crystal & symmetry & system & method & remark & result \\
\hline
TaSnS4 & P2/m & sheet, 2 layers & r2SCAN+D3(BJ) & - & average DOS within approximately ±0.2 eV of the Fermi level 0.410 states/eV per atom \\
NbWTe4 & P-6m2 & neutral Nb_i defect, vs. pure elements, 24 atoms/cell & rev-vdW-DF2 & - & E_form 1.21 eV \\
Ga2TeSe & P3m1 & sheet, 3 layers & PBE+D3(BJ) & - & cleavage energy Ecl 0.33 J m-2 \\
HfNb3N4 & Pm-3m & - & SevenNet-l3i5 (machine-learned potential) & doubtful: the cell and its end members may not have kept one structure & energy relative to the composition-weighted average of HfN and NbN in their Fm-3m forms -25.75 meV/atom \\
Ti4CN3(010) & C2/m & 6.0 Å thick layer & PBEsol & - & average nearest-neighbor distance 1.998 angstrom; vertical distance between the film's topmost and bottommost nuclei 4.615 angstrom; separation of the closest pair of atoms 1.945 angstrom \\
AgCu3O2 & - & (0001) film, about 12 Å thick (on the ordered crystal's own axes), with Se for the outermost O & PBE & - & electron affinity (EA) 4.04 eV \\
SnGeSi(010) & Cm & slab thickness 8.4 Å, H-passivated & PBE & - & film thickness t between the outermost non-hydrogen atom centers 6.385 angstrom; d_min (non-H atoms only) 2.353 angstrom \\
Hf2CSn MAX phase & P63/mmc & S_C defect, sublattice concentration 1/8 & r2SCAN & - & a-axis lattice constant 3.339 angstrom; length of lattice vector c 14.55 angstrom; avg. dopant–NN distance (6 neighbors) 2.442 angstrom; lattice volume change on a per-atom basis 1.660 % \\